cerium zinc aluminum sulfide (Ce3ZnAlS7) (P63); r2SCAN; average electron effective mass: 32.00 m_0
Rb2PbCl6 (Fm-3m); r2SCAN+rVV10; average electron effective mass: 0.42 m_0